DFT results

At the r²SCAN level, an O atom (neighbours Ga at 1.82 Å (which has 3 O), Zn at 1.96 Å (4 O), In at 2.19 Å (5 O); 1.95 Å from the defect) at an O vacancy (charge +1; the missing O was bonded to 3 Ga; nearest metals Ga at 1.9 Å, Ga at 1.9 Å, Ga at 2.2 Å, Ga at 2.9 Å and Zn at 3.4 Å) in melt-quenched amorphous InGaZnO4 (quench rate 3 K/ps) (remark: a learned potential made the glass; this form is never the stable one in HSE06) shows a s-orbital spin population in the atom's PAW sphere of 0.004 electrons and an on-site p spin magnetisation within the PAW radius of 0.068 electrons.